r²SCAN run on F8O5Y6 [C222] finished: hole mass (along a) = 0.64 m_e
r2SCAN+rVV10 run on C15H11F3N2O2Pd [Cc] finished: hole mass (along b) = 1.5 m_e, hole mass (along c) = 17 m_e